{"formula": "Ag4 Ba3 Ge4", "sg": "Immm", "xc": "r2SCAN", "interband ε2 at 0.5 eV": 40, "interband ε2 at 0.75 eV": 27, "interband ε2 at 1 eV": 19, "interband ε2 at 1.25 eV": 15, "interband ε2 at 1.5 eV": 11, "interband ε2 at 2 eV": 11}
{"formula": "V3 W13", "sg": "Amm2", "xc": "r2SCAN", "product of resistivity and electron mean free path along the least favourable axis [×10⁻¹⁶ Ω m²]": 11.6}